First-principles data

With r2SCAN, we obtain for the (100) facet of ZrCu2Si2 (space group I4/mmm) (thickness t = 7.4 Å) a ⟨dNN⟩ of 2.403 Å, a film thickness (nucleus to nucleus) of 5.961 Å and a minimum atomic pair distance r_min of 2.298 Å.

Calculations on the (010) facet of BaMgSi (space group Pnma) (thickness t = 4.8 Å) with PBEsol yield a ⟨dNN⟩ of 2.765 Å, a film thickness (nucleus to nucleus) of 3.304 Å and a minimum atomic pair distance r_min of 2.543 Å.

With PBEsol, we obtain for the (001) facet of Mn6FeCo5 (space group Immm) (thickness t = 11.9 Å) a ⟨dNN⟩ of 2.372 Å, a film thickness (nucleus to nucleus) of 9.995 Å and a minimum atomic pair distance r_min of 2.300 Å.

With PBEsol, we obtain for the (001) facet of RhAsTe (space group P2_13) (thickness t = 6.2 Å) a ⟨dNN⟩ of 2.447 Å, a film thickness (nucleus to nucleus) of 4.579 Å and a minimum atomic pair distance r_min of 2.369 Å.

Calculations on the (010) facet of Mg4La2PtAg (space group Amm2) (thickness t = 6.6 Å) with r2SCAN yield a ⟨dNN⟩ of 2.798 Å, a film thickness (nucleus to nucleus) of 4.485 Å and a minimum atomic pair distance r_min of 2.660 Å.

Calculations on the (11-20) facet of Pt2PdGe4 (space group R-3m) (thickness t = 4.0 Å) with r2SCAN yield a ⟨dNN⟩ of 2.446 Å, a film thickness (nucleus to nucleus) of 2.565 Å and a minimum atomic pair distance r_min of 2.440 Å.

With r2SCAN, we obtain for the (110) facet of Y4IrAg3 (space group P4/mmm) (thickness t = 12.4 Å) a ⟨dNN⟩ of 2.967 Å, a film thickness (nucleus to nucleus) of 10.25 Å and a minimum atomic pair distance r_min of 2.757 Å.

Calculations on the (10-10) facet of WCo (space group P6_3/mmc) (thickness t = 12.4 Å) with r2SCAN yield a ⟨dNN⟩ of 2.419 Å, a film thickness (nucleus to nucleus) of 11.15 Å and a minimum atomic pair distance r_min of 2.151 Å.

With HSE06, we obtain for the (100) facet of orthorhombic LaS2 (thickness t = 12.1 Å) a ⟨dNN⟩ of 2.526 Å, a film thickness (nucleus to nucleus) of 10.33 Å and a minimum atomic pair distance r_min of 2.073 Å.

Calculations on the (10-10) facet of Y3Ni2AuIn3 (space group P-62m) (thickness t = 6.5 Å) with r2SCAN yield a ⟨dNN⟩ of 2.731 Å, a film thickness (nucleus to nucleus) of 5.030 Å and a minimum atomic pair distance r_min of 2.609 Å.

With PBEsol, we obtain for the (110) facet of RuSn4 (space group Ccce) (thickness t = 8.2 Å) a ⟨dNN⟩ of 2.653 Å, a film thickness (nucleus to nucleus) of 7.258 Å and a minimum atomic pair distance r_min of 2.596 Å.

With HSE06, we obtain for the (100) facet of CsAlCl4 (space group Pnma) (thickness t = 5.8 Å) a ⟨dNN⟩ of 2.384 Å, a film thickness (nucleus to nucleus) of 5.181 Å and a minimum atomic pair distance r_min of 2.134 Å.